Task: estimate the r2SCAN+rVV10//rev-vdW-DF2 result for Cl elimination from adsorbed SiHCl3 to adsorbed SiHCl2 on Si-terminated RhSi(011) (MnP-type, lattice axes b < a < c) carrying 10.1 F/nm² (in-plane cell area 1.58 nm²) (remark: the same calculation in rev-vdW-DF2 missed its lab check on clean surfaces' barriers; the layer has a lower arrangement that the search missed; the surface itself rearranges; counts from the reactant's rearranged layer; the top may be too high, as its layer is in a higher form than the reactant's; may include a further rebuilding of the surface; the clean surface's value is doubtful; it binds differently on the clean surface).
Answer: change in transition-state energy from the clean surface, with both energies relative to the gas 1.79 eV

Q: What does r2SCAN+rVV10//rev-vdW-DF2 give for dissociation of adsorbed SiH2I2 into SiHI2* and H* on Si-terminated MoSi2(112) (tetragonal phase) bearing 9.7 CO per nm² (in-plane cell area 1.24 nm²) (remark: the same calculation in rev-vdW-DF2 missed its lab check on clean surfaces' barriers; the layer has a lower arrangement that the search missed; the surface itself rearranges; counts from the reactant's rearranged layer; the top may be too high, as its layer is in a higher form than the reactant's; may include a further rebuilding of the surface; the clean surface was searched harder than the layer; it binds differently on the clean surface)?
A: The change in transition-state energy from the clean surface, with both energies relative to the gas is 3.59 eV.

Q: What does RPBE//rev-vdW-DF2 give for the reaction Ti(N(CH3)2)2Cl2* → Ti(N(CH3)2)2Cl* + Cl* on Al-terminated Al3Ti(110) precovered with 17.1 H per nm² (in-plane cell area 1.4 nm²) (remark: the barrier may be far too high, as the path may not begin at the reactant's lowest pose; the layer rearranges into a higher form than its reference, and a lower one may exist; the search may have missed a lower arrangement of the layer; it binds differently on the clean surface; the top lies below the separated reactants or products)?
A: The change in transition-state energy from the clean surface, with both energies relative to the gas is 0.19 eV.

Task: estimate the optB88-vdW//rev-vdW-DF2 result for *HCOOH → *HCOO + *H on C2H5*-precovered Ru(10-15), 5.9 C2H5* nm⁻² (in-plane cell area 1.35 nm²) (remark: the same calculation in rev-vdW-DF2 missed its lab check on clean surfaces' barriers; the layer has a lower arrangement that the search missed; the layer rearranges into a higher form than its reference, and a lower one may exist; the search may have missed a lower arrangement of the layer).
Answer: change in transition-state energy from the clean surface, with both energies relative to the gas 0.61 eV

Q: What does rev-vdW-DF2 give for the reaction Rh(CH2CHCHCH2)(Cp)* + O* → Rh(CH2CHCCH2)(Cp)* + OH* on Rh(211) precovered with 7.9 O per nm² (1.78 nm² cell) (remark: this method missed its lab check on clean surfaces' barriers; the barrier may be too high, as the path starts above the reactants' lowest state; the layer rearranges into a higher form than its reference, and a lower one may exist; the clean surface's cell may differ in width; it binds differently on the clean surface)?
A: The change in transition-state energy from the clean surface, with both energies relative to the gas is 3.13 eV.

Q: What does RPBE//rev-vdW-DF2 give for N2O* → N2* + O* on Ir(111) precovered with 9.7 O/nm² (in-plane cell area 1.03 nm²) (remark: the layer rearranges into a higher form than its reference, and a lower one may exist; the search may have missed a lower arrangement of the layer; it binds differently on the clean surface)?
A: The change in transition-state energy from the clean surface, with both energies relative to the gas is 1.20 eV.

Q: What does RPBE//rev-vdW-DF2 give for the reaction Co(tmeda)Cl2* → CoCl2* + tmeda* on Si-terminated CoSi2(111) precovered with 8.1 Cl per nm² (1.49 nm² cell, tmeda: tetramethylethylenediamine) (remark: the surface itself rearranges; the clean surface was searched harder than the layer; only an estimate, as no saddle converged; it binds differently on the clean surface)?
A: The change in transition-state energy from the clean surface, with both energies relative to the gas is 1.35 eV.

Task: estimate the r2SCAN+rVV10//rev-vdW-DF2 result for the RuCl2(CO)3* + H* → RuCl(CO)3* + HCl* step on Al-terminated RuAl(100) bearing a H precoverage of 13.0 atoms per nm² (in-plane cell area 1.07 nm²) (remark: the same calculation in rev-vdW-DF2 missed its lab check on clean surfaces' barriers; only an estimate, as no saddle converged; the clean surface's value is doubtful).
Answer: change in transition-state energy from the clean surface, with both energies relative to the gas -0.07 eV

Q: What does rev-vdW-DF2 give for the reaction MoCp2Cl2* → Mo(cyclo[CCHCHCHCH])CpCl2* + H* on Mo(110) precovered with 5.7 CH3 per nm² (in-plane cell area 1.75 nm²) (remark: this method missed its lab check on clean surfaces' barriers)?
A: The change in transition-state energy from the clean surface, with both energies relative to the gas is 1.59 eV.

Task: estimate the r2SCAN+rVV10//rev-vdW-DF2 result for the reaction AlH3(N(CH3)3)* → AlH2(N(CH3)3)* + H* on Al/Rh-terminated RhAl(110) precovered with 15.8 Rh per nm² (in-plane cell area 1.01 nm²) (remark: the same calculation in rev-vdW-DF2 missed its lab check on clean surfaces' barriers; the clean surface's value is doubtful).
Answer: change in transition-state energy from the clean surface, with both energies relative to the gas -0.67 eV

Task: estimate the r2SCAN+rVV10//rev-vdW-DF2 result for the surface reaction SiH3Cl_ad → SiH3_ad + Cl_ad on Si-terminated Mo3Si(110) in the presence of 17.0 coadsorbed O per nm² (in-plane cell area 1.35 nm²) (remark: the same calculation in rev-vdW-DF2 missed its lab check on clean surfaces' barriers; the layer has a lower arrangement that the search missed; the barrier may be too high, as the path starts above the reactants' lowest state; the surface itself rearranges; counts from the reactant's rearranged layer; the top may be too high, as its layer is in a higher form than the reactant's; the search may have missed a lower arrangement of the layer; may include a further rebuilding of the surface; it binds differently on the clean surface).
Answer: change in transition-state energy from the clean surface, with both energies relative to the gas 4.11 eV

Task: estimate the rev-vdW-DF2 result for the reaction SiH3Cl* → SiH3* + Cl* on Si-terminated C54-TiSi2(111) precovered with 3.9 (Cp) per nm² (in-plane cell area 1.82 nm²) (remark: this method missed its lab check on clean surfaces' barriers; the layer has a lower arrangement that the search missed; the surface itself rearranges; DFT didn't follow the whole path; the clean surface's value is doubtful; the clean surface's cell may differ in width; it binds differently on the clean surface).
Answer: change in transition-state energy from the clean surface, with both energies relative to the gas 0.79 eV